Simulation summary

DFT-HSE06 predicts that the (010) face of C$_8$H$_{24}$F$_6$N$_7$NiP [P$\bar{1}$] (terminated by 2 H, with H and C$_3$H beneath, from the bulk band edges) has an electron affinity of 0.58 eV.